First-principles data

Calculations on Rb2InBiI6 [R-3, no. 148] with MS-B86bl yield a formation energy from the elements of -0.92 eV per atom. With PBEsol, we obtain for Li2SrPbSb2 [P-3m1, no. 164] a formation energy from the elements of -0.65 eV per atom. Calculations on BaAg2Zn [R-3m, no. 166] with r2SCAN yield a formation energy from the elements of -0.22 eV per atom. Calculations on GeB2ZrS3O3 [P1, no. 1] with r2SCAN+rVV10 yield a formation energy from the elements of -1.72 eV per atom. Calculations on MgY2ScN [P4/mmm, no. 123] with optB88-vdW (remark: doubtful: it includes the strain energy of another functional's geometry) yield a formation energy from the elements of -0.89 eV per atom. Calculations on ScHfIrPd [F-43m] with PBEsol yield a formation energy from the elements of -0.89 eV per atom. With SevenNet-0 (machine-learned potential), we obtain for CaScCu2Al2 [P-3m1, no. 164] a formation energy from the elements of -0.37 eV per atom. With MACE-MPA-0 (machine-learned potential), we obtain for BaCdO2 [P3121] a formation energy from the elements of -1.89 eV per atom.